DFT results

Crystal; Space group; System; Theory; Remark; Result
Ti; P63/mmc; randomly placed interstitial O atoms, 6.2 per 100 lattice sites; r2SCAN on PBEsol geometries; -; N(EF) 0.74 states/(eV atom)
cobalt disilicide (CoSi2); Fm-3m; unsupported (100) film with a thickness of 1.24 nm, made, 9 atomic layers, symmetric Si termination; r2SCAN; -; N(EF) 0.460 states/(eV atom)
titanium disilicide (TiSi2); Cmcm; random substitution of silicon by titanium, c = 3.0/100 per lattice site, or 5% relative to Si sites only; PBEsol; -; N(EF) 0.33 states/(eV atom)
AlCu; C2/m; random distribution of copper vacancies, c = 3.0/100 per lattice site, or 6% relative to Cu sites only; r2SCAN on PBEsol geometries; -; N(EF) 0.22 states/(eV atom)
nickel monoaluminide (NiAl); Pm-3m; unsupported (111) film with a thickness of 0.74 nm, made, 9-atomic-layer slab, Al termination on both surfaces, ordered O overlayer adsorbed on the upper one at a coverage of 7.1 atoms/nm²; r2SCAN; -; density of states at the Fermi energy per conductor atom 0.269 states/(eV atom)
AlIr; Pm-3m; random substitution of iridium by aluminum, c = 11.8/100 per lattice site, or 24% relative to Ir sites only; LDA on PBEsol geometries; a cell changed shape, which a film might not allow; N(EF) 0.29 states/(eV atom)
rhodium (Rh); Fm-3m; unsupported (100) film with a thickness of 0.76 nm, made, 4-atomic-layer slab, ordered N adsorption on the top side at a coverage of 6.9 × 10¹⁴ atoms/cm²; r2SCAN; -; density of states at the Fermi energy per conductor atom 1.39 states/(eV atom)
molybdenum phosphide (MoP); P-6m2; unsupported (0001) film with a thickness of 3.02 nm, made, 19 atomic layers, symmetric Mo termination; PBEsol on rescaled r2SCAN geometries; -; N(EF) 0.546 states/(eV atom)
scandium trialuminide (Al3Sc); Pm-3m; free-standing wire, 0.65 nm across and running along [100],, 8-atom Al6Sc2 repeat unit; RPBE on rescaled r2SCAN geometries; -; N(EF) 0.761 states/(eV atom)
titanium nitride (TiN); Fm-3m; unsupported (111) film with a thickness of 0.61 nm, made, 5 atomic layers, symmetric Ti termination; PBEsol on rescaled r2SCAN geometries; -; N(EF) 0.660 states/(eV atom)
MoSi2; I4/mmm; randomly placed P atoms on Si sites, 5.8 per 100 lattice sites, or 9% of the Si sites; LDA on PBEsol geometries; -; N(EF) 0.18 states/(eV atom)
trivanadium silicide (V3Si); Pm-3n; randomly distributed V vacancies, c = 6.2/100 per lattice site, or 8% relative to V sites only; r2SCAN on PBEsol geometries; -; N(EF) 0.99 states/(eV atom)
Ru2Si; Pnma; random distribution of silicon vacancies, c = 6.2/100 per lattice site, or 19% relative to Si sites only; LDA on PBEsol geometries; "many defects may have changed form on relaxing; a cell changed shape, which a film might not allow; not fully relaxed"; N(EF) 0.89 states/(eV atom)
trititanium aluminide (Ti3Al); P63/mmc; random substitution of titanium by aluminum, c = 6.2/100 per lattice site, or 8% relative to Ti sites only; r2SCAN on PBEsol geometries; -; N(EF) 0.64 states/(eV atom)
molybdenum (Mo); Im-3m; free-standing wire, 0.86 nm across and running along [111],, 10 atoms/cell; PBEsol on rescaled r2SCAN geometries; functionals differ widely on its moments; N(EF) 1.51 states/(eV atom)
nickel monosilicide (NiSi); Pnma; unsupported (010) film with a thickness of 0.83 nm, made, number of atomic layers N = 5; RPBE on rescaled r2SCAN geometries; -; N(EF) 0.395 states/(eV atom)
tantalum nitride (TaN); P-6m2; random distribution of nitrogen vacancies, c = 2.9/100 per lattice site, or 6% relative to N sites only; PBEsol; -; N(EF) 0.18 states/(eV atom)
osmium monosilicide (OsSi); Pm-3m; random distribution of silicon vacancies, c = 6.1/100 per lattice site, or 12% relative to Si sites only; r2SCAN on PBEsol geometries; -; N(EF) 0.44 states/(eV atom)
hafnium nitride (HfN); Fm-3m; random substitution of hafnium by aluminum, c = 12.0/100 per lattice site, or 24% relative to Hf sites only; LDA on PBEsol geometries; -; N(EF) 0.23 states/(eV atom)
copper dialuminide (CuAl2); I4/mcm; unsupported (110) film with a thickness of 1.84 nm, made, 17-layer slab, Al-terminated on both sides, outermost Al–Al interlayer spacing 1.35 Å before relaxation, ordered F adlayer on the top surface at 4.9 atoms/nm²; PBEsol on rescaled r2SCAN geometries; -; density of states at the Fermi energy per conductor atom 0.347 states/(eV atom)
niobium (Nb); Im-3m; unsupported (100) film with a thickness of 2.99 nm, made, number of atomic layers N = 18; PBEsol on rescaled r2SCAN geometries; -; N(EF) 1.29 states/(eV atom)
tungsten disilicide (WSi2); I4/mmm; random substitution of silicon by phosphorus, c = 3.2/100 per lattice site, or 5% relative to Si sites only; PBEsol; -; N(EF) 0.16 states/(eV atom)
copper (Cu); Fm-3m; O atoms dispersed at random in the lattice interstices, defect-to-lattice-site ratio 12.0:100; LDA on PBEsol geometries; -; N(EF) 0.29 states/(eV atom)
silver (Ag); Fm-3m; unsupported (110) film with a thickness of 0.73 nm, made, number of atomic layers N = 5; r2SCAN; -; N(EF) 0.265 states/(eV atom)